| formula | case | functional | remark | result |
|---|---|---|---|---|
| Cl-covered Si(100)-p(2×1) with all dimers doubly occupied (one Cl per dimer Si) | surface Si atom (bonded to Cl and 2 Si, and to O of the adsorbate; 1.9 Å below the adsorbate-free surface's top heavy atom; one of 2 alike) beside reacted H2O2 (split into H2O (with no bond to the surface) and O (on Si)), surface coverage 0.85 nm⁻² | r2SCAN+rVV10 | other products may be lower | d(Si–Cl) 2.03 angstrom; min. Si-Si bond distance 2.34 angstrom; Si-Si bond length (max) 2.35 angstrom; length of the Si-O bond to the adsorbed species 1.63 angstrom |
| bare RuAl (110) substrate | Si atom (in ClSi; bonded to Cl, and to 2 Ru of the surface) of reacted Si2Cl6 (split into Cl3Si2 (on Ru) and 3 × Cl (on Al and Ru)), surface coverage 1.00 nm⁻² | r2SCAN+rVV10 | other products may be lower | d(Si–Cl) 2.03 angstrom; shortest Si–Ru_surf bond distance 2.22 angstrom; longest Si–Ru(surf) bond length 2.27 angstrom; height above the topmost non-hydrogen atom of the adsorbate-free surface 1.8 angstrom |